tin lead silicide (Sn₂Pb₅Si) (space group Pmm2, No. 25) by PBEsol => volume 36.5 Å³/atom
lead mercury zinc telluride (PbHg₂ZnTe₄) (space group R3m, No. 160) by LAK => hole mass (harmonic mean over directions) 0.201 m_e